DFT results

At the DD-PBE0 + transition-state theory with r²SCAN prefactors level, H_i in low-density a-InGaZnO4 (ρ = 4.75 g/cm³) (structure 5, 168 atoms per cell) (remark: a learned potential made the glass; the activation energy is too high, to judge by measurements) shows a log10 D0 (cm²/s), q = +1, 100–400 °C of -0.8.
At the r²SCAN+rVV10 level, α-quartz SiO2(10-10) with 7.6 vicinal silanols per nm², after replacing 5.3 OH per nm² by F (surface unit cell of 1.31 nm²) shows an average Bader charge on added F atoms coordinated to 1 Si of -0.86 e and a mean F-Si bond length for added F bonded to 1 Si of 1.572 angstrom.
At the transition-state theory on RPBE//r²SCAN+rVV10 level, the ligand transfer F* + HI → I* + HF, which hands I to a top Al atom (originally bonded to 2 O and 2 F) on non-crystalline Al2O3 with 7.2 F atoms per square nanometre (surface unit cell of 1.11 nm²) (remark: r2SCAN+rVV10 missed its lab check on barriers; a lower path may exist; one patch of a glass that a learned potential made; the barrier may be largely the molecule's release from another site; the surface is metastable, as it has a lower form) shows a log10 of the reaction rate per free site (s⁻¹) from the gas at 1 Torr and 150 °C of -4.5, a log10 of the reaction rate per free site (s⁻¹) from the gas at 1 Torr and 250 °C of -3.2 and a log10 of the reaction rate per free site (s⁻¹) from the gas at 1 Torr and 350 °C of -2.3.
At the r²SCAN+rVV10 level, the band of the symmetric Mo-O stretch of O bonded to Hf and Mo (one mode per cell) at the reacting site before the step O-H* + O-MoO2Cl* → (O)2MoO2* + HCl (earlier: MoO2Cl2 binds at O-H and loses Cl as HCl) on OH-covered monoclinic HfO2(-111) (2.3 terminal OH nm⁻², 2.3 bridging OH nm⁻²) (1.3 nm² supercell) (remark: not checked against measurements; other bonds also changed, which the equation doesn't show) shows an IR intensity per cell from the dynamic dipole normal to the surface of 62 km/mol.
According to LAK ΔSCF on r²SCAN geometries, an O atom (bonded to 1 Ti at 2.01 Å and 2 Hf at 2.02 to 2.16 Å; 2.8 Å from the defect's centre; 2.2 Å into the amorphous HfO2 from the electrode's outer plane) at C on O's site (0.4 Å outside the electrode's outer plane) in a stack of amorphous HfO2 film with Ti3AlC(001) top and bottom electrodes (remark: atoms' shifts narrowly missed their lab check; one small model of the interface; includes a wider rearrangement of the stack; atoms move off their sites; the stack's own moments are left out) has an O 1s BE shift vs. the same atom without the defect of -0.44 eV.
At the r²SCAN ΔSCF level, an added O atom (bonded to 2 Hf at 1.93 to 1.97 Å with an angle of 111°; 4.1 Å into the monoclinic HfO2(010) from the electrode's outer plane) at interstitial O (4.1 Å into the monoclinic HfO2(010) from the electrode's outer plane) in a stack of monoclinic HfO2(010) between TiN(001) electrodes (remark: atoms' shifts narrowly missed their lab check; one small model of the interface; the stack has a lower, rebuilt form; includes a wider rearrangement of the stack; atoms move off their sites; the oxide's binding energies are probably too high) shows an O 1s XPS peak position in binding energy (EF = 0, calibrated to one measured peak) of 530.03 eV.
At the harmonic transition-state theory on r²SCAN+rVV10//rev-vdW-DF2 level, the reaction Si2H6* → 2 SiH3* on Si-terminated MnP-type RhSi(011) (axes b < a < c) precovered with 12.6 Si per nm² (1.58 nm² surface supercell) (remark: the same calculation in rev-vdW-DF2 missed its lab check on clean surfaces' barriers; the search may have missed a lower arrangement of the layer) shows a log10(kf/s⁻¹) at 200 °C of 4.1, a log10(kf/s⁻¹) at 300 °C of 5.5, a log10(kf/s⁻¹) at 400 °C of 6.4, a log10 of the reverse reaction rate per site in s⁻¹ at unit coverages and 300 °C of -5.0 and a log10 of the reactive sticking probability at 300 °C of -6.1.
According to r²SCAN+rVV10, Pca2₁ Hf0.5Zr0.5O2 with Sc on 6.25% and P on 6.25% of the cation sites (zero stress, one Hf14Zr14Sc2P2O64 special quasirandom structure (SQS)) has a density (ρ) of 7.707 g cm⁻³ and an effective polar optical phonon frequency of 296 1/cm.
At the r2SCAN level, a near-interface H-decorated C_Si defect in the polar-face SiO2/4H-SiC stack (d = 1.4 Å into 4H-SiC, interface 2: SiO2/C-face 4H-SiC(000-1)) (remark: one site in one model; includes a wider rearrangement of the stack; not checked against measurements) shows a H trapping energy relative to the H interstitial 7.0 Å into 4H-SiC (positive = bound), EF = EV of 4H-SiC of 1.31 eV.
According to LAK with a full core hole on r²SCAN geometries, an O atom (neighbours Ga at 1.88 Å (which has 5 O), Zn at 1.93 Å (4 O), In at 2.13 Å (5 O); 1.88 Å from the defect) at an O vacancy (charge +2; the missing O was bonded to 2 In and 1 Zn; nearest metals Zn at 2.2 Å, In at 2.3 Å, In at 2.9 Å, Ga at 3.0 Å and In at 3.6 Å) in amorphous mixed oxide of indium, gallium and zinc in the atomic proportions 10:1:1 (remark: such values missed their lab check; a learned potential made the glass) has an O K-edge onset energy relative to that of the same atom in the defect-free cell of 0.04 eV and a centre-of-gravity shift of the O K-edge absorption spectrum with respect to the same atom in the defect-free cell of 0.22 eV.
At the PW6B95-D3(BJ)//ωB97X-D3(BJ) level, the gas-phase ligand exchange Rh(acac)(cod) + AlH(CH3)2 → RhH(cod) + Al(acac)(CH3)2 (acac: acetylacetonate, cod: 1,5-cyclooctadiene) (remark: not checked against measurements) shows an enthalpy change from reactants to products at 298 K of -82.7 kJ/mol.
At the r2SCAN level, a Se atom occupying an O lattice site in anatase TiO2 shows a selenium Bader net charge at a total defect charge of +4 of 0.99 e.
According to LDA on r²SCAN+rVV10 geometries, a free-standing (100) film of 6 cation layers cut from β (C2/m) Ga2O3 (indexed on a 12.2 × 3.0 × 5.8 Å cell, 2×1 cell, bare, doped with 2 Mg for Ga and 1 O vacancy per 35 Å² cell, dopants in the second cation layer) (remark: not checked against measurements) has a solution energy (taking up rock-salt MgO and giving off β-Ga2O3) of 0.888 eV per Mg and a doping-induced shift of the dopant-side vacuum level relative to the far-side vacuum level of -0.42 eV.
According to HSE06 ΔSCF on r²SCAN+rVV10 geometries, a surface Al atom (bonded to 3 N, and to C of the adsorbate; level with the adsorbate-free surface's top heavy atom) beside intact adsorbed hexafluorobutadiene on bare, unpassivated (10-10) AlN (adsorbed at an areal density of 1.08/nm²) (remark: its lab check passed, but had no case like this; its calibration, in a metal, may not carry over; at best metastable, as a reacted form is lower) has an Al 2p3/2 binding energy (referenced to the vacuum level of the adsorbate-free surface, calibrated to one measured line) of 78.20 eV.
At the HISS level, a Pd atom occupying a Mg lattice site in rock-salt MgO (M_tot = 2 μ_B at q = 0, M_tot = 1 μ_B at q = -1) shows a ΔQ (0/-1) of 1.52 amu^½ Å and a largest atomic displacement between the 0 and -1 charge states of 0.18 angstrom.
At the HSE06+D3(BJ) level, a near-interfacial H_i defect in the a-HfO2/single-layer WSe2 heterostructure (0.3 Å into the monolayer WSe2 from interface 1, bonded to 1 O at charge +1, bonded to 1 Hf at charge -1, Fermi level at the VBM of monolayer WSe2, against H2 molecules) (remark: one site in one model; not checked against measurements) shows a formation energy (q = +1) of -1.45 eV and a formation energy (q = -1) of 1.73 eV.
At the ωB97M-V//ωB97X-D3(BJ) level, the gas-phase dissociative electron attachment e⁻ + GeCpCl3 → GeCpCl2⁻ + Cl (remark: not checked against measurements) shows a reaction threshold energy from thermochemistry at 0 K of 0.44 eV.
According to r²SCAN+rVV10, a neighbouring Fe_W + O_Se defect pair in a free-standing 2H-WSe2 monolayer (remark: such values missed their lab check) has a (−1/−2) thermodynamic transition level above the valence band edge of 2.03 eV, a (−1/−2) thermodynamic transition level below the conduction band edge of -0.33 eV and a Fermi-level position of the -1/-2 charge-state transition, with the vacuum level as zero of -3.31 eV.
According to r2SCAN, amorphous Ta39Al14N47 with one added La atom (relaxed from the largest voids, site-averaged) (remark: this method missed its lab check; a learned potential made the glass; other atoms move most in some hops; single hops understate the barrier to diffusion) has a lowest barrier for a single hop of 2.41 eV and a transition-state solution energy for the easiest hop, relative to bulk lanthanum of 2.77 eV.
According to HSE06+rVV10 on r²SCAN+rVV10 geometries, one Ca atom on free-standing monolayer 1H-WSe2 with one Se vacancy in the upper face (where it lands from above, in a periodic sheet of 80 atoms) has a highest occupied level relative to vacuum on the atom side of -4.62 eV and a LUMO energy relative to the vacuum level on the atom's side of -3.36 eV.
At the HISS level, an O vacancy near the interface of SiO2 on Si3N4 (model 2) (a-SiO2 side, 2.2 Å from interface 1, site with 2 Si nearest neighbors) (remark: one site in one model; the same calculation in HSE06 missed its lab check) shows an effective correlation energy U for defect charge q = +1 of -0.38 eV and an effective correlation energy U for defect charge q = 0 of 4.21 eV.
According to ωB97X-D3(BJ), the exchange reaction Sc(C2H5)2Cl(g) + Zn(C2H5)2(g) → Sc(C2H5)3(g) + Zn(C2H5)Cl(g) has a length of the newly formed Sc–C bond in the first product of 2.17 angstrom, a Mayer bond order (MBO) of the newly formed Sc–C bond in the first product of 0.93, a Hirshfeld partial charge on the Sc atom of the first product of 0.51 e, a Zn-Cl distance (new bond, second product) of 2.11 angstrom, a Mayer's bond order for the new zinc-chlorine bond in the second-listed product of 1.02 and a Zn Hirshfeld charge (product 2) of 0.50 e.
At the r2SCAN level, cleavage through a sheet of Co on Ru sites in the (0001) plane of Ru in P63/mmc (3.95 Co per nm² or 1 per 4 primitive cells of the plane, neutral cell, cut between atomic planes 2.13 Å apart) (remark: not checked against measurements) shows a relaxed work of separation W_sep (both surfaces combined) of 5.45 J/m2.
At the PBEsol ΔSCF on HSE06 geometries level, an Al atom (bonded to 5 O at 1.79 to 1.90 Å; 2.3 Å from the defect's centre; 0.8 Å into the amorphous Al2O3 from the interface) at an O vacancy (charge -1; spin moment 1 μB; at the interface) in a stack of orthorhombic Hf0.5Zr0.5O2(100) on amorphous Al2O3 (remark: atoms' shifts narrowly missed their lab check; one small model of the interface; the alloy is an ordered stand-in; the frozen core made Al's shifts 12% off in test molecules) shows an initial-state (IS) core-level shift ΔEIS of Al 2p, with the mean binding energy inside the defect-free amorphous Al2O3 taken as zero of -0.41 eV and a final-state shift ΔEFS(Al 2p) vs. the mean line inside a-Al2O3 without the defect of -0.43 eV.
According to PBEsol, diffusion of the interstitial C along the (113) twin boundary in C54 TiSi2 (with a the shortest axis and c the longest) (remark: not checked against measurements) has a segregation energy relative to the same defect in bulk TiSi2 (negative = favourable) of -1.83 eV.
According to rev-vdW-DF2, atomic carbon adsorbed on iridium (211) with CO preadsorbed at 9.1 per nm² (1.09 nm² surface supercell) has a Bader charge on the adsorbate (net) of -0.60 e, an adsorption-induced work function shift Δφ of -0.06 eV and a highest harmonic wavenumber of the adsorbate of 652 1/cm.
According to PBEsol ΔSCF on r²SCAN geometries, a Br atom occupying an O lattice site in beta-Ga2O3 in #12 (charge +1, on the O site with 3 Ga at 1.84 to 1.94 Å, atom: O with 4 Ga at 1.89 to 2.08 Å, 3.0 Å from the defect) (remark: such values missed their lab check) has an O 1s core-level shift relative to the same site in the perfect crystal of 0.47 eV and an O 1s binding energy minus its site-averaged value in the defect-free lattice of 0.59 eV.
According to HSE06+D3(BJ)//r²SCAN+rVV10, monolayer MoTe2 with an adsorbed Au_4 cluster (lowest total energy among the structures sampled, no cluster-surface reaction) (remark: the same calculation in r2SCAN+rVV10 missed its lab check) has a per-atom dissociation energy of the supported cluster into isolated adatoms of 0.88 eV, a binding energy per atom relative to free atoms (positive = bound) of 2.26 eV and an E_frag (2 + 2 atoms, fragments adsorbed) of 1.19 eV.
At the PBEsol level, ScN in #225 ((111)[11-2] shear loading, all other σij = 0) (remark: past the first instability in r2SCAN) shows a τ_true at shear strain γ = 31.5% of 40.3 GPa, a τ_true at shear strain γ = 35% of 42.0 GPa, a τ_true at shear strain γ = 38.5% of 42.7 GPa, a τ_true at shear strain γ = 42% of 43.3 GPa, a τ_true at shear strain γ = 45.5% of 43.2 GPa and a τ_true at shear strain γ = 49% of 42.6 GPa.
According to r²SCAN+rVV10, a top Co atom (originally bonded to 5 Cl) carrying 1 OH (the surface has 1 Cl fewer) on CoCl2 (10-14) (surface unit cell of 1.49 nm²) has a Bader atomic charge of Co of 1.25 e, a summed ligand Bader charge of -0.65 e, a distance the Co atom is displaced outwards of -0.23 angstrom, a minimum Co-surface bond length of 2.32 angstrom and a number of remaining Co–surface bonds of 4.
According to B3LYP-D4/C-PCM with no outer waters, [Cd(C3H4N2)2(H2O)4]2+ in water (octahedral, singlet, ligand bound by 2 ring N, protonated at ring N ×2; ligand, in any protonation state: imidazole) has a maximum harmonic vibrational wavenumber of 3833 1/cm.
At the LAK on r²SCAN geometries level, the metal atom (of those within 4 Å) whose 1s level changes most at interstitial H (charge +1) in amorphous Ga-Zn oxide (Ga:Zn = 1:5) (remark: such values missed their lab check; a learned potential made the glass; some sites include a lasting rearrangement of the glass) shows a largest absolute ⁷¹Ga NQCC (C_Q) across 6 sites where that atom is Ga of 23.7 MHz and a 1σ variability of the ⁷¹Ga QCC magnitude (C_Q) among 6 Ga sites of 3.2 MHz.